Calculated properties

Formula, Symmetry, Functional, Result
SiZnZr, #62, r²SCAN, 11 component of the elastic stiffness tensor in Voigt notation 256 GPa; 12 component of the elastic stiffness tensor in Voigt notation 84.4 GPa; 13 component of the elastic stiffness tensor in Voigt notation 72.6 GPa; 22 component of the elastic stiffness tensor in Voigt notation 247 GPa; 23 component of the elastic stiffness tensor in Voigt notation 91.2 GPa; 33 component of the elastic stiffness tensor in Voigt notation 200 GPa
AuRhTa, #44, r²SCAN, 44 component of the elastic stiffness tensor in Voigt notation 90.3 GPa; 55 component of the elastic stiffness tensor in Voigt notation 79.2 GPa; 66 component of the elastic stiffness tensor in Voigt notation 143 GPa
BiSbSc4Te2, #10, r2SCAN+rVV10, 11 component of the elastic stiffness tensor in Voigt notation 117 GPa; 12 component of the elastic stiffness tensor in Voigt notation 35.5 GPa; 13 component of the elastic stiffness tensor in Voigt notation 49.5 GPa; 22 component of the elastic stiffness tensor in Voigt notation 119 GPa; 23 component of the elastic stiffness tensor in Voigt notation 50.7 GPa; 33 component of the elastic stiffness tensor in Voigt notation 104 GPa
CuMgSrZn2, #44, r²SCAN, 11 component of the elastic stiffness tensor in Voigt notation 63.4 GPa; 12 component of the elastic stiffness tensor in Voigt notation 38.0 GPa; 13 component of the elastic stiffness tensor in Voigt notation 42.6 GPa; 22 component of the elastic stiffness tensor in Voigt notation 68.7 GPa; 23 component of the elastic stiffness tensor in Voigt notation 40.5 GPa; 33 component of the elastic stiffness tensor in Voigt notation 75.0 GPa
La2O3, R-3, r²SCAN, 11 component of the elastic stiffness tensor in Voigt notation 199 GPa; 12 component of the elastic stiffness tensor in Voigt notation 94.0 GPa; 13 component of the elastic stiffness tensor in Voigt notation 47.7 GPa; 33 component of the elastic stiffness tensor in Voigt notation 107 GPa; 44 component of the elastic stiffness tensor in Voigt notation 37.4 GPa; 14 component of the elastic stiffness tensor in Voigt notation 4.1 GPa
BaOSeZn, #63, r²SCAN, 11 component of the elastic stiffness tensor in Voigt notation 121 GPa; 12 component of the elastic stiffness tensor in Voigt notation 49.6 GPa; 13 component of the elastic stiffness tensor in Voigt notation 16.9 GPa; 22 component of the elastic stiffness tensor in Voigt notation 84.5 GPa; 23 component of the elastic stiffness tensor in Voigt notation 27.7 GPa; 33 component of the elastic stiffness tensor in Voigt notation 138 GPa
Bi8Se7, #164, r2SCAN+rVV10, 11 component of the elastic stiffness tensor in Voigt notation 80.7 GPa; 12 component of the elastic stiffness tensor in Voigt notation 29.2 GPa; 13 component of the elastic stiffness tensor in Voigt notation 25.2 GPa; 33 component of the elastic stiffness tensor in Voigt notation 36.5 GPa; 44 component of the elastic stiffness tensor in Voigt notation 22.2 GPa; 14 component of the elastic stiffness tensor in Voigt notation -12.3 GPa
NbVGe4, C2/m, r²SCAN, 46 component of the elastic stiffness tensor in Voigt notation -1.3 GPa
O3S, #14, r2SCAN+rVV10, 46 component of the elastic stiffness tensor in Voigt notation -1.5 GPa
Mg2O6SnTi, #146, r²SCAN, 11 component of the elastic stiffness tensor in Voigt notation 328 GPa; 12 component of the elastic stiffness tensor in Voigt notation 128 GPa; 13 component of the elastic stiffness tensor in Voigt notation 108 GPa; 33 component of the elastic stiffness tensor in Voigt notation 303 GPa; 44 component of the elastic stiffness tensor in Voigt notation 99.6 GPa; 14 component of the elastic stiffness tensor in Voigt notation 7.8 GPa
Y8NiSe3S4, R-3m, r²SCAN, 11 component of the elastic stiffness tensor in Voigt notation 139 GPa; 12 component of the elastic stiffness tensor in Voigt notation 42.9 GPa; 13 component of the elastic stiffness tensor in Voigt notation 58.2 GPa; 33 component of the elastic stiffness tensor in Voigt notation 128 GPa; 44 component of the elastic stiffness tensor in Voigt notation 65.0 GPa; 14 component of the elastic stiffness tensor in Voigt notation -20.5 GPa
Ir5Mo2Rh, #38, r²SCAN, 44 component of the elastic stiffness tensor in Voigt notation 205 GPa; 55 component of the elastic stiffness tensor in Voigt notation 163 GPa; 66 component of the elastic stiffness tensor in Voigt notation 169 GPa
PS3Te, #14, r2SCAN+rVV10, 44 component of the elastic stiffness tensor in Voigt notation 13.3 GPa; 55 component of the elastic stiffness tensor in Voigt notation 14.0 GPa; 66 component of the elastic stiffness tensor in Voigt notation 9.9 GPa; 15 component of the elastic stiffness tensor in Voigt notation -2.6 GPa; 25 component of the elastic stiffness tensor in Voigt notation -6.5 GPa; 35 component of the elastic stiffness tensor in Voigt notation 1.0 GPa
Sc3O2Se2, C2/m, r²SCAN, 11 component of the elastic stiffness tensor in Voigt notation 151 GPa; 12 component of the elastic stiffness tensor in Voigt notation 79.6 GPa; 13 component of the elastic stiffness tensor in Voigt notation 54.4 GPa; 22 component of the elastic stiffness tensor in Voigt notation 188 GPa; 23 component of the elastic stiffness tensor in Voigt notation 39.5 GPa; 33 component of the elastic stiffness tensor in Voigt notation 187 GPa
NbNiTe5, #63, r2SCAN+rVV10, 44 component of the elastic stiffness tensor in Voigt notation 3.7 GPa; 55 component of the elastic stiffness tensor in Voigt notation 39.6 GPa; 66 component of the elastic stiffness tensor in Voigt notation 11.7 GPa
6-MnP4, -, r²SCAN, 45 component of the elastic stiffness tensor in Voigt notation 1.5 GPa; 46 component of the elastic stiffness tensor in Voigt notation 8.4 GPa; 56 component of the elastic stiffness tensor in Voigt notation -0.6 GPa
C6H4CuN6O2, #11, r2SCAN+rVV10, 46 component of the elastic stiffness tensor in Voigt notation 0.8 GPa
Hf3RuAl3Ge2, P-62m, r²SCAN, 11 component of the elastic stiffness tensor in Voigt notation 213 GPa; 12 component of the elastic stiffness tensor in Voigt notation 104 GPa; 13 component of the elastic stiffness tensor in Voigt notation 104 GPa; 33 component of the elastic stiffness tensor in Voigt notation 245 GPa; 44 component of the elastic stiffness tensor in Voigt notation 95.7 GPa
Au3CuIn3Pd2, #189, r²SCAN, 11 component of the elastic stiffness tensor in Voigt notation 157 GPa; 12 component of the elastic stiffness tensor in Voigt notation 135 GPa; 13 component of the elastic stiffness tensor in Voigt notation 103 GPa; 33 component of the elastic stiffness tensor in Voigt notation 136 GPa; 44 component of the elastic stiffness tensor in Voigt notation 19.4 GPa
Na2SO4·8H2O, #2, r2SCAN+rVV10, 11 component of the elastic stiffness tensor in Voigt notation 48.1 GPa; 12 component of the elastic stiffness tensor in Voigt notation 23.6 GPa; 13 component of the elastic stiffness tensor in Voigt notation 21.1 GPa; 22 component of the elastic stiffness tensor in Voigt notation 49.8 GPa; 23 component of the elastic stiffness tensor in Voigt notation 22.7 GPa; 33 component of the elastic stiffness tensor in Voigt notation 47.5 GPa
CaF5V, #15, r2SCAN+U, 44 component of the elastic stiffness tensor in Voigt notation 34.5 GPa; 55 component of the elastic stiffness tensor in Voigt notation 60.6 GPa; 66 component of the elastic stiffness tensor in Voigt notation 17.4 GPa; 15 component of the elastic stiffness tensor in Voigt notation 59.7 GPa; 25 component of the elastic stiffness tensor in Voigt notation -20.5 GPa; 35 component of the elastic stiffness tensor in Voigt notation -23.9 GPa
PSe2Te3Y6, #12, r2SCAN+rVV10, 44 component of the elastic stiffness tensor in Voigt notation 59.6 GPa; 55 component of the elastic stiffness tensor in Voigt notation 59.4 GPa; 66 component of the elastic stiffness tensor in Voigt notation 41.9 GPa; 15 component of the elastic stiffness tensor in Voigt notation -23.4 GPa; 25 component of the elastic stiffness tensor in Voigt notation 23.5 GPa; 35 component of the elastic stiffness tensor in Voigt notation 0.7 GPa
C12H13F3N2O5, #1, r2SCAN+rVV10, 24 component of the elastic stiffness tensor in Voigt notation -3.1 GPa; 25 component of the elastic stiffness tensor in Voigt notation -2.8 GPa; 26 component of the elastic stiffness tensor in Voigt notation 6.9 GPa; 34 component of the elastic stiffness tensor in Voigt notation -4.6 GPa; 35 component of the elastic stiffness tensor in Voigt notation -1.6 GPa; 36 component of the elastic stiffness tensor in Voigt notation 2.8 GPa
ordered AuTe0.5S0.5, #8, r2SCAN+rVV10, 44 component of the elastic stiffness tensor in Voigt notation 21.0 GPa; 55 component of the elastic stiffness tensor in Voigt notation 18.2 GPa; 66 component of the elastic stiffness tensor in Voigt notation 5.7 GPa; 15 component of the elastic stiffness tensor in Voigt notation -14.2 GPa; 25 component of the elastic stiffness tensor in Voigt notation 9.2 GPa; 35 component of the elastic stiffness tensor in Voigt notation -4.7 GPa
Ga6IrSr, #123, r²SCAN, 11 component of the elastic stiffness tensor in Voigt notation 134 GPa; 12 component of the elastic stiffness tensor in Voigt notation 43.8 GPa; 13 component of the elastic stiffness tensor in Voigt notation 61.7 GPa; 33 component of the elastic stiffness tensor in Voigt notation 126 GPa; 44 component of the elastic stiffness tensor in Voigt notation 34.0 GPa; 66 component of the elastic stiffness tensor in Voigt notation 33.1 GPa
K2O6Si2Zn, #20, r²SCAN, 11 component of the elastic stiffness tensor in Voigt notation 58.9 GPa; 12 component of the elastic stiffness tensor in Voigt notation 35.9 GPa; 13 component of the elastic stiffness tensor in Voigt notation 38.9 GPa; 22 component of the elastic stiffness tensor in Voigt notation 111 GPa; 23 component of the elastic stiffness tensor in Voigt notation 39.2 GPa; 33 component of the elastic stiffness tensor in Voigt notation 151 GPa
CeCoGe3, #107, r²SCAN, 11 component of the elastic stiffness tensor in Voigt notation 186 GPa; 12 component of the elastic stiffness tensor in Voigt notation 60.6 GPa; 13 component of the elastic stiffness tensor in Voigt notation 61.9 GPa; 33 component of the elastic stiffness tensor in Voigt notation 181 GPa; 44 component of the elastic stiffness tensor in Voigt notation 46.1 GPa; 66 component of the elastic stiffness tensor in Voigt notation 65.9 GPa
DyNi10Si2, P4/nmm, r²SCAN, 11 component of the elastic stiffness tensor in Voigt notation 310 GPa; 12 component of the elastic stiffness tensor in Voigt notation 98.6 GPa; 13 component of the elastic stiffness tensor in Voigt notation 136 GPa; 33 component of the elastic stiffness tensor in Voigt notation 326 GPa; 44 component of the elastic stiffness tensor in Voigt notation 72.3 GPa; 66 component of the elastic stiffness tensor in Voigt notation 82.9 GPa
AlLaPdZn2, #44, r²SCAN, 11 component of the elastic stiffness tensor in Voigt notation 105 GPa; 12 component of the elastic stiffness tensor in Voigt notation 62.8 GPa; 13 component of the elastic stiffness tensor in Voigt notation 87.3 GPa; 22 component of the elastic stiffness tensor in Voigt notation 115 GPa; 23 component of the elastic stiffness tensor in Voigt notation 70.2 GPa; 33 component of the elastic stiffness tensor in Voigt notation 108 GPa
AuInY2, #38, r²SCAN, 11 component of the elastic stiffness tensor in Voigt notation 122 GPa; 12 component of the elastic stiffness tensor in Voigt notation 65.3 GPa; 13 component of the elastic stiffness tensor in Voigt notation 53.4 GPa; 22 component of the elastic stiffness tensor in Voigt notation 91.1 GPa; 23 component of the elastic stiffness tensor in Voigt notation 45.9 GPa; 33 component of the elastic stiffness tensor in Voigt notation 135 GPa
BaCuCmTe3, #63, r2SCAN+rVV10, 11 component of the elastic stiffness tensor in Voigt notation 82.8 GPa; 12 component of the elastic stiffness tensor in Voigt notation 30.3 GPa; 13 component of the elastic stiffness tensor in Voigt notation 16.2 GPa; 22 component of the elastic stiffness tensor in Voigt notation 55.5 GPa; 23 component of the elastic stiffness tensor in Voigt notation 26.3 GPa; 33 component of the elastic stiffness tensor in Voigt notation 80.5 GPa
GeMo6Pt, #200, r²SCAN, 11 component of the elastic stiffness tensor in Voigt notation 510 GPa; 12 component of the elastic stiffness tensor in Voigt notation 149 GPa; 44 component of the elastic stiffness tensor in Voigt notation 90.4 GPa